First-principles data

- intermetallic ZrIrBi (F-43m): r2SCAN meta-GGA calculated band gap 0.6 eV
- thallium copper iodide Tl<sub>3</sub>CuI<sub>4</sub> (I-43m): r2SCAN+rVV10 calculated band gap 1.8 eV